compound, case, theory, remark, "solute trapping energy at the most stable trap site relative to an interstitial site in bulk Si, negative if trapped [eV]"
interstitial Cu at the Σ5 (310)[001] symmetric tilt grain boundary in diamond-cubic Si, "q = 0, boundary area per solute 0.94 nm²", DFT-HSE06, not checked against measurements, -0.40